Simulation summary

compound  symmetry  case  theory  remark  result
CdAg2SiSeTe3 (010) surface  Cm  film 17.5 angstroms in thickness  r²SCAN  -  surface energy 0.4 J/m^2
VTaO5 (100) surface  P4/n  film 3.4 angstroms in thickness  PBEsol  doubtful: the cell's symmetry or starting geometry may have kept it from a lower structure  surface energy 1.6 J/m^2
FeCr4 (010) surface  C2/m  film 8.0 angstroms in thickness  PBEsol  -  average nearest-neighbor distance ⟨d_NN⟩ 2.346 Å; film thickness t from the outermost nuclear positions 5.918 Å; minimum distance between any two atoms 2.322 Å
Ga5AlP2As4  C2/m  -  HSE06  -  E_f -0.1 eV per atom
Rh3Ir (110) surface  Pmmm  film 4.4 angstroms in thickness  HSE06  doubtful  electronic DOS in a window of about ±0.2 eV centered on the Fermi energy 0.961 states/eV per atom
IrIn3  Pnma  (110) surface, 5.5 Å film  r2SCAN+SOC  -  vacuum work function 4.3 eV
Y8CN3  R-3m  neutral Y_{i} center, supercell size: 48 atoms, reference: pure elements  PET-OMat-S (machine-learned potential)  -  ΔE_f 4.2 eV
Cu5AgPd2  I4/mmm  neutral V_{Ag} center, periodic cell with 32 atoms  AM05  -  electronic DOS in a window of about ±0.4 eV centered on the Fermi energy 0.361 states/eV per atom
TaIr2  Cmmm  (010) surface, 6.0 Å film  MACE-MPA-0 (machine-learned potential)  -  surface energy 2.8 J/m^2
AlGaIn2Te4 (100) surface  I-42m  film 4.1 angstroms in thickness  r²SCAN  -  surface energy 0.2 J/m^2
Pd12ScLa3  P4/mmm  -  r²SCAN  -  unit-cell parameter a 4.154 Å; cell length c 16.52 Å
AlAgZr (010) surface  Cmcm  film 8.0 angstroms in thickness  HSE06  -  calculated band-gap energy 0.0 eV